formula & system & functional & remark & segregation energy referenced to the identical defect in bulk TiSi2 (negative values favor segregation) [eV] \\
\hline
diffusion of the Ti self-interstitial along the coincidence interface of C54 TiSi2(001) with Si-terminated 3C-SiC(111) & 10.7° twist, 3:7 matching of 2D unit cells, 1.6% and 1% strain on the SiC side, axes a, b, c in order of increasing length & GGA-PBEsol & the same calculation in r2SCAN missed its lab check; an idealized interface; may depend on the cell's width; the defect's lowest form includes an antisite, and might come apart; not relaxed in its magnetic state & -1.91 \\
diffusion of the Si vacancy along the coincidence interface of C54 TiSi2(001) with Ti-terminated TiN(111) & matched at 7:19 surface cells, rotated by 4.2°, TiN strained by -3.1% and -3.6%, with a the shortest axis and c the longest & RPBE & the same calculation in r2SCAN missed its lab check; an idealized interface; the host has moments that may be an artifact; not relaxed in its magnetic state; the interface was relaxed in a higher electronic state & -1.60 \\
diffusion of the Si vacancy along the coherent interface of C54 TiSi2(001) with O-terminated α-quartz SiO2(0001) & 0.1° twist, 1:1 matching of 2D unit cells, -2.9% and -3.4% strain on the SiO2 side, axes a, b, c in order of increasing length & GGA-PBEsol & the same calculation in r2SCAN missed its lab check; an idealized interface & -2.61 \\
diffusion of the Si vacancy along the (113) twin boundary in C54 TiSi2 & in the a<b<c setting & GGA-PBEsol & not checked against measurements & -1.90 \\
diffusion of the Si self-interstitial along the coincidence interface of C54 TiSi2(001) with bcc Ta(110) & matched at 6:15 surface cells, rotated by 10.7°, Ta strained by 1.6% and 0.2%, with a the shortest axis and c the longest & RPBE & the same calculation in r2SCAN missed its lab check; an idealized interface; metastable, as the host can rebuild around the defect & -1.81 \\
diffusion of the Ti vacancy along the metastable form of the coincidence interface of C54 TiSi2(001) with N-terminated wurtzite AlN(000-1) & matched at 4:9 surface cells, rotated by 0.1°, AlN strained by 2.5% and 1.9%, with a the shortest axis and c the longest & RPBE & the same calculation in r2SCAN missed its lab check; an idealized interface; the clean interface may be only metastable & -2.27 \\
diffusion of the Ti self-interstitial along the coincidence interface of C54 TiSi2(001) with Ru(0001) & matched at 1:3 surface cells, rotated by 29.9°, Ru strained by 2% and 1.4%, with a the shortest axis and c the longest & r2SCAN meta-GGA & this method missed its lab check; an idealized interface; metastable, as the host can rebuild around the defect; the defect's lowest form includes an antisite, and might come apart & -0.59 \\
diffusion of the Si vacancy along the coincidence interface of C54 TiSi2(001) with two sheets of graphene & matched at 1:4 surface cells, rotated by 0.1°, graphene strained by -2.8% and -3.4%, with a the shortest axis and c the longest & r2SCAN+rVV10 & the same calculation in r2SCAN missed its lab check; an idealized interface & -1.98 \\